First-principles data

rhombohedral Ga2LaZn (R-3m, rhombohedral) by RPA@r2SCAN => formation energy -0.50 eV/atom
monoclinic CaSe4Sr (C2, monoclinic) by HSE06 => calculated E_g 1.43 eV
C2Si3Ge5 (R3m) by r²SCAN => volume 17.6 Å3/atom
tetragonal B3CCo8 (P422, tetragonal) by PBEsol+SOC => density of states within about 0.4 eV of the Fermi energy 1.054 states/eV per atom, largest atomic spin magnetic moment 0.889 μB, magnitude of the largest atomic orbital magnetic moment 0.029 μB
tetragonal ReTa4W (P4/mmm, tetragonal) by PET-OMat-S (machine-learned potential) => volume 17.2 Å3/atom
monoclinic Ag2GeS3SeZn (Cm, monoclinic) by HSE06 => formation energy -0.45 eV/atom
hexagonal GeSi3 (P-6m2, hexagonal) by PBEsol => volume 20.6 Å3/atom
rhombohedral CaCl6GeNa2 (R3, rhombohedral) by PET-OMAD-S (machine-learned potential) (remark: without LO-TO splitting) => highest Γ-point phonon frequency 237 cm^-1
SrCaNH (R3m) by PBEsol => second-order elastic constant C33 72.22 GPa, second-order elastic constant C44 26.95 GPa, Poisson's ratio from the Hill-averaged bulk and shear moduli 0.216, polycrystalline longitudinal elastic wave velocity v_l 5.269 km s⁻¹, polycrystalline shear wave velocity 3.170 km s⁻¹, Debye temperature (elastic) 403.5 K
orthorhombic AlAuCaSr (Amm2, orthorhombic), lattice fixed to that of SrCaAuZn by r2SCAN+SOC => density of states within about 0.2 eV of the Fermi energy 0.744 states/eV per atom, average Fermi velocity 4.182 10⁵ m/s
triclinic AgIn2LiSSe3 (P1, triclinic) by HSE12s => average electron effective mass 0.19 m₀
orthorhombic Cl3Li2Tl (Immm, orthorhombic) by PET-MAD-S 1.6 (machine-learned potential) => G_Hill 13.12 GPa, polycrystalline Young's modulus (Hill) 34.02 GPa, Poisson's ratio from the Hill-averaged bulk and shear moduli 0.297, polycrystalline longitudinal elastic wave velocity v_l 3.375 km s⁻¹, polycrystalline shear wave velocity 1.814 km s⁻¹, Debye temperature (elastic) 213.5 K